First-principles data

[DFT-r2SCAN] SrAsF5 (Pbcm): mean Bader charge (Sr) = 1.76 e, mean Bader charge (As) = 2.06 e, mean Bader charge (F) = -0.76 e
[DFT-r2SCAN] Ni2PtSb (P4/mmm): mean Bader charge (Ni) = 0.11 e, mean Bader charge (Pt) = -0.78 e, mean Bader charge (Sb) = 0.57 e
[DFT-r2SCAN] CaSc2Se4 (Cmcm): mean Bader charge (Ca) = 1.52 e, mean Bader charge (Sc) = 1.82 e, mean Bader charge (Se) = -1.29 e
[DFT-r2SCAN] Fe3Si4 (C2/m): mean Bader charge (Fe) = -0.11 e, mean Bader charge (Si) = 0.09 e
[DFT-r2SCAN] KSO2Cl (P21): mean Bader charge (K) = 0.89 e, mean Bader charge (S) = 2.37 e, mean Bader charge (Cl) = -0.61 e, mean Bader charge (O) = -1.33 e
[DFT-r2SCAN] Au3Pd2Sc3 (P-62m): mean Bader charge (Sc) = 1.67 e, mean Bader charge (Pd) = -1.16 e, mean Bader charge (Au) = -0.90 e
[DFT-r2SCAN] AgNbZr (P4/nmm): mean Bader charge (Zr) = 1.07 e, mean Bader charge (Nb) = -0.35 e, mean Bader charge (Ag) = -0.72 e
[DFT-r2SCAN] Zn2IrCa2 (Immm): mean Bader charge (Ca) = 1.35 e, mean Bader charge (Ir) = -1.89 e, mean Bader charge (Zn) = -0.41 e
[DFT-r2SCAN] Al5Zn6Ag (C2/m): mean Bader charge (Ag) = -0.80 e, mean Bader charge (Zn) = -0.31 e, mean Bader charge (Al) = 0.53 e
[r²SCAN+rVV10] Pd2BaP (I41/amd): mean Bader charge (Ba) = 1.41 e, mean Bader charge (Pd) = -0.44 e, mean Bader charge (P) = -0.52 e
[DFT-r2SCAN] RbLuSe2O8 (P-3): mean Bader charge (Rb) = 0.91 e, mean Bader charge (Lu) = 2.33 e, mean Bader charge (Se) = 3.03 e, mean Bader charge (O) = -1.16 e
[DFT-r2SCAN] AuCu2Y3 (P-3m1): mean Bader charge (Y) = 1.59 e, mean Bader charge (Cu) = -1.37 e, mean Bader charge (Au) = -2.03 e
[DFT-r2SCAN] Sm3NaGeS7 (P63): mean Bader charge (Na) = 0.82 e, mean Bader charge (Sm) = 1.98 e, mean Bader charge (Ge) = 1.44 e, mean Bader charge (S) = -1.17 e
[DFT-r2SCAN] CuZr4C2N (R-3m): mean Bader charge (Zr) = 1.85 e, mean Bader charge (Cu) = -1.25 e, mean Bader charge (C) = -2.12 e, mean Bader charge (N) = -1.90 e
[r²SCAN+U] VP2O7 (P-1): mean Bader charge (V) = 2.36 e, mean Bader charge (P) = 3.90 e, mean Bader charge (O) = -1.45 e
[DFT-r2SCAN] Li8AuIn2 (R-3m): mean Bader charge (Li) = 0.85 e, mean Bader charge (Au) = -2.44 e, mean Bader charge (In) = -2.16 e
[DFT-r2SCAN] CuCo2Nb (P4/mmm): mean Bader charge (Nb) = 1.14 e, mean Bader charge (Co) = -0.41 e, mean Bader charge (Cu) = -0.31 e
[r²SCAN+rVV10] AgPtBa2N (P4/mmm): mean Bader charge (Ba) = 1.24 e, mean Bader charge (Pt) = -0.33 e, mean Bader charge (Ag) = -0.92 e, mean Bader charge (N) = -1.24 e
[DFT-r2SCAN] Au5CuMg6 (Cmmm): mean Bader charge (Mg) = 1.61 e, mean Bader charge (Cu) = -0.93 e, mean Bader charge (Au) = -1.75 e
[DFT-r2SCAN] Sc5CoPd4 (P4/mmm): mean Bader charge (Sc) = 1.56 e, mean Bader charge (Co) = -1.50 e, mean Bader charge (Pd) = -1.58 e
[DFT-r2SCAN] YPbF7 (P21): mean Bader charge (Pb) = 2.57 e, mean Bader charge (Y) = 2.45 e, mean Bader charge (F) = -0.72 e
[DFT-r2SCAN] 4H-RhBaO3: mean Bader charge (Ba) = 1.63 e, mean Bader charge (Rh) = 1.57 e, mean Bader charge (O) = -1.07 e
[DFT-r2SCAN] Y2(SO4)3 (Pbcn): mean Bader charge (Y) = 2.41 e, mean Bader charge (S) = 4.16 e, mean Bader charge (O) = -1.44 e
[r²SCAN+U] Nb2FeCa2O8 (C2/c): mean Bader charge (Ca) = 1.58 e, mean Bader charge (Fe) = 1.53 e, mean Bader charge (Nb) = 2.81 e, mean Bader charge (O) = -1.29 e
[r²SCAN+rVV10] C5H9N5S (P21/c): mean Bader charge (C) = 0.70 e, mean Bader charge (H) = 0.31 e, mean Bader charge (N) = -1.28 e, mean Bader charge (S) = 0.06 e
[DFT-r2SCAN] K2TeClF5 (P21/c): mean Bader charge (K) = 0.89 e, mean Bader charge (Te) = 2.74 e, mean Bader charge (Cl) = -0.82 e, mean Bader charge (F) = -0.74 e
[DFT-r2SCAN] PdIrNb (Cmcm): mean Bader charge (Nb) = 1.53 e, mean Bader charge (Ir) = -1.08 e, mean Bader charge (Pd) = -0.45 e
[DFT-r2SCAN] Sn2RuSc8 (Immm): mean Bader charge (Sc) = 1.14 e, mean Bader charge (Ru) = -3.83 e, mean Bader charge (Sn) = -2.63 e
[r²SCAN+U] RbAc2CoO5 (P4/mbm): mean Bader charge (Rb) = 0.82 e, mean Bader charge (Co) = 1.37 e, mean Bader charge (Ac) = 2.23 e, mean Bader charge (O) = -1.33 e
[DFT-r2SCAN] NiGe2P3 (Imm2): mean Bader charge (Ni) = 0.12 e, mean Bader charge (Ge) = 0.68 e, mean Bader charge (P) = -0.49 e
[DFT-r2SCAN] Lu6Si4O17 (P2/c): mean Bader charge (Lu) = 2.25 e, mean Bader charge (Si) = 3.32 e, mean Bader charge (O) = -1.58 e
[DFT-r2SCAN] Rh3ScAs2 (C2/m): mean Bader charge (Sc) = 1.67 e, mean Bader charge (Rh) = -0.41 e, mean Bader charge (As) = -0.23 e